DFT results

We ran r2SCAN on Ti6AsSe8 (space group R-3) and found that its computed bandgap energy is 0.0 eV. When the silver palladium sulfide AgPd2S3 (space group P-3m1) is calculated with GW (G0W0@r2SCAN), the computed bandgap energy is 0.4 eV. When MgZrAs2Se6 (space group P-3m1) is calculated with r2SCAN+rVV10, the computed bandgap energy is 0.3 eV. When α-beryllium hydride is calculated with r2SCANh, the computed bandgap energy is 6.7 eV. When Th3P2N2 (space group R-3m) is calculated with HSE06, the computed bandgap energy is 1.1 eV. When Mg5SiSb2 (space group I-4m2) is calculated with HSE06, the computed bandgap energy is 1.2 eV. When the lithium aluminum hydride LiAl2H7 (space group C2/c) is calculated with HSE06, the computed bandgap energy is 4.3 eV. We ran r2SCAN on the copper tantalum oxide Cu9Ta16O48 (space group Fmmm) and found that its computed bandgap energy is 0.0 eV. When the gallium tin oxide Ga2Sn2O3 (space group P-3) is calculated with r2SCAN+rVV10, the computed bandgap energy is 0.0 eV. When the lithium nickel oxide Li2NiO2 (space group Immm) is calculated with r2SCANh, the computed bandgap energy is 2.8 eV. When SrLaTiMoO6 (space group Pmmm) is calculated with HSE06, the computed bandgap energy is 1.5 eV. When Al(OH)F2 (space group I41/amd) is calculated with HSE06, the computed bandgap energy is 7.5 eV. We ran r2SCAN+rVV10 on MoAu3P2 (space group P21/m) (no spin) and found that its computed bandgap energy is 0.0 eV. When Sc3Zr3Si2P4S24Cl (space group P1) is calculated with HSE06, the computed bandgap energy is 2.5 eV. When ZrMo2O7 (space group Pnna) is calculated with r2SCAN+rVV10, the computed bandgap energy is 0.0 eV. When chromium(II) chloride (space group P21/c) is calculated with HSE06, the computed bandgap energy is 2.2 eV.